Pt-site Rh in free-standing 1T-PtS2 single layer by HSE06 (remark: such sites, shapes and spins missed their lab check) → distance from the Rh atom to its nearest neighbour, S (charge -1) 2.37 Å, Bader charge of the Rh atom (charge -1) 0.61 e